Calculations on the (101) surface of CuPS3 (P42/mnm) (ending in S over Cu) with r²SCAN yield a surface energy of 0.17 J/m2.